{"formula": "tetragonal ordered Cd0.25Zn0.75Se", "sg": "P-4m2", "case": "-1.5% biaxial strain in the (110) plane", "xc": "CHGNet 0.3.0 (machine-learned potential)", "energy relative to the unstrained cell [meV/atom]": 1.618, "mean in-plane stress, positive in tension [GPa]": -0.616}
{"formula": "AgTaWMo", "sg": "Pmmm", "xc": "DFT (r2SCAN)", "density [g/cm³]": 14.31, "mean distance to the nearest neighbour [Å]": 2.764, "lattice constant a [Å]": 3.429, "lattice constant b [Å]": 4.336, "lattice constant c [Å]": 4.438, "mean distance from the Ag site to its 8 nearest neighbours [Å]": 2.784}
{"formula": "trigonal Cs3FI2", "sg": "P-3m1", "xc": "hybrid DFT (HSE06)", "calculated smallest direct gap [eV]": 4.773}
{"formula": "orthorhombic TaIr", "sg": "Cmcm", "xc": "hybrid DFT (HSE06)", "density of states within about 0.2 eV of the Fermi level [states/eV per atom]": 0.320, "mean Fermi velocity [10⁵ m/s]": 3.410}